Simulation summary

r2SCAN+rVV10 run on Al4Sb3As (P-43m), substitutional Se impurity at the As site, ordered phase of the alloy finished: Bader charge of the Se atom (defect charge +1) = -1.56 e